Calculated properties

1. Rh$_{2}$FeIn [#225]: r2SCAN density 10.46 g/cm³, energy above competing phases 18 meV/atom, cohesive energy 4.84 eV/atom, states at Fermi level 1.02 per eV per atom